Calculated properties

Calculations on gaseous BCl2(NC4H8) (name: dichloro(pyrrolidino)borane) with ωB97M-V//ωB97X-D3(BJ) (remark: the ion is at best metastable) yield a B 2p share of the extra electron's orbital in the relaxed anion of 39 %, a B 2s share of the extra electron's orbital in the relaxed anion of 15 %, a Cl 3p share of the extra electron's orbital in the relaxed anion of 13 %, a N 2p share of the extra electron's orbital in the relaxed anion of 9 %, a H 1s share of the extra electron's orbital in the relaxed anion of 5 % and a share of the extra electron's orbital in the relaxed anion that lies outside the free atoms' occupied shells of 17 %.